DFT (r2SCAN) run on In₂Ga₆N₇Sb in Pm, Liᵢ⁰ defect, simulation box of 32 atoms finished: density of states within about 0.4 eV of the Fermi energy = 0.116 states/eV per atom
DFT-PBEsol run on Pb3Sn2HgTe6 in Pm, Bi substituting for Pb (site 2 of 3), 1 in 6 finished: density of states within about 0.4 eV of the Fermi energy = 0.249 states/eV per atom
HISS run on HfNb2CN2 in I4mm finished: density of states within about 0.4 eV of the Fermi energy = 0.203 states/eV per atom
r2SCAN+D3(BJ) run on W3VS7Te in P3m1 finished: density of states within about 0.4 eV of the Fermi energy = 0.114 states/eV per atom, spin polarization near the Fermi level = -39.23 %, maximum site-projected spin moment = 0.963 Bohr magnetons
DFT (r2SCAN) run on Hf₄S₄SeTe₃ in P3m1, P_S defect (site 2 of 4), site fraction 1/12 finished: density of states within about 0.4 eV of the Fermi energy = 0.220 states/eV per atom
WC run on InBP2 in P3m1, Fe substituting for In (site 1 of 2), 1 in 8 finished: density of states within about 0.4 eV of the Fermi energy = 0.227 states/eV per atom
TM run on WC-type VN in P-6m2 finished: density of states within about 0.4 eV of the Fermi energy = 0.210 states/eV per atom
hybrid DFT (HSE06) run on Ag₂ClF₂ in Fddd, Te_Cl defect, site fraction 1/6 (remark: doubtful: the cells may differ in a second way, such as a distortion that only some of them made, so their differences needn't come from the stated change) finished: density of states within about 0.4 eV of the Fermi energy = 0.271 states/eV per atom
hybrid DFT (HSE06) run on SrMg₂In₉ in P4/mmm, Sr_Mg⁰ defect, simulation box of 24 atoms finished: density of states within about 0.4 eV of the Fermi energy = 0.386 states/eV per atom
DFT-PBEsol run on Nb₅TiC₆ in C2/m, V_C⁰ defect (site 2 of 2), simulation box of 36 atoms finished: density of states within about 0.4 eV of the Fermi energy = 0.341 states/eV per atom
HISS run on Ti2Pd2Ni2InAl in P-4m2 finished: density of states within about 0.4 eV of the Fermi energy = 0.518 states/eV per atom
hybrid DFT (HSE06) run on TaNb₂Si₂ in P4/mbm, V_Ta⁰ defect, simulation box of 30 atoms finished: density of states within about 0.4 eV of the Fermi energy = 0.327 states/eV per atom
vdW-DF3-opt1 run on antiperovskite Cr₃PtN (remark: not the ground state; doubtful) finished: density of states within about 0.4 eV of the Fermi energy = 1.256 states/eV per atom
DFT (r2SCAN) run on Ru5Rh in P-6m2, neutral N interstitial, 54-atom cell finished: density of states within about 0.4 eV of the Fermi energy = 0.872 states/eV per atom
DFT-PBEsol run on NbCo₅ in F4̄3m finished: density of states within about 0.4 eV of the Fermi energy = 1.407 states/eV per atom, spin polarization near the Fermi level = -59.08 %, maximum site-projected spin moment = 1.567 Bohr magnetons
HSE12s run on CuBi₄Te₇ in P3̄m1 finished: density of states within about 0.4 eV of the Fermi energy = 0.380 states/eV per atom